According to HSE, oxygen vacancy near the a-Al2O3/a-SiO2 interface (1.2 Å from interface 1 on the amorphous Al2O3 side) (remark: one site in one model; a nearby site is lower; a lower state of another sort isn't counted; includes a wider rearrangement of the stack; a lower structure may be missing; this method missed its lab check) has a transition level above valence band of amorphous Al2O3 (+2/0) of 3.61 eV.